compound, case, theory, remark, Cl-Si distance at the transition state (a bond that the reaction forms) [Å], Si-Si distance at the transition state (a bond that the reaction forms) [Å], Si-Cl distance at the transition state (a bond that the reaction breaks) [Å], lower bound on the transition state's imaginary frequency [cm-1]
"otherwise clean 2×1 surface of fully strained Si0.5Ge0.5(001) on Si, in-plane strain −2.0%", "reaction SiH2Cl* → SiH2* + Cl* (decomposition of an adsorbed fragment; the group's Cl moves to a surface Si atom that is three or more bonds from its site, and its Si atom bonds to a surface Si atom that is two bonds from its site) at the two atoms of one dimer (Si-SiH2Cl and Si-Cl), slab model with a 2.36 nm² lateral cell", r2SCAN+rVV10, one random arrangement of the alloy; the reference surface relaxed to a lower form, 2.33, 3.05, 2.46, 163